Simulation summary

At the DFT (PBEsol) level, rhombohedral ZnFe2CrO6 (space group R3) shows a V/N of 9.5 Å^3/atom. At the DFT (PBEsol) level, tetragonal Pt4NiAg (space group P4/mmm) (ferromagnetic (001) planes stacked antiferromagnetically) shows a V/N of 14.5 Å^3/atom.